First-principles data

α-cristobalite SiO2(101) with a single-silanol density of 4.9 nm⁻², band of the Si-O stretch of OH bonded to Hf and Si (one mode per cell) at the reacting site after the step Hf-O-H* + ZrCl4 → Hf-O-ZrCl3* + HCl (earlier: HfCl4 binds at O-H and loses Cl as HCl, then H2O replaces the grafted group's Cl with OH, releasing HCl (three times)), slab model with a cell area of 1.6 nm² by GGA-PBEsol (remark: such values missed their lab check in r2SCAN+rVV10; the product may have lower forms; less sure, as it couples to atoms that were held) -> harmonic wavenumber 802 cm-1
amorphous HfO2 with 6.7 OH groups/nm², Si atom (in a molecule with no bond to the surface; bonded to N and 3 C; one of 2 alike) of intact adsorbed SiMe3(NHSiMe3), surface coverage 0.84 nm⁻² by r²SCAN+rVV10 (remark: one small patch, and a learned potential made the glass) -> bond length Si-N 1.75 Å, bond length Si-C 1.87 Å, height above the adsorbate-free surface's top heavy atom 2.1 Å